Simulation summary

Cr₂Mn₃NbO₂₄P₆ in P1 by r²SCAN+U => electrons per atom (filled shells, Mn 3d) 5.1, band centre from the valence band top (filled shells, Mn 3d) -2.64 eV, electrons per atom (filled shells, Cr 3d) 4.0, band centre from the valence band top (filled shells, Cr 3d) -3.92 eV, electrons per atom (filled shells, Nb 4d) 2.5, band centre from the valence band top (filled shells, Nb 4d) -6.54 eV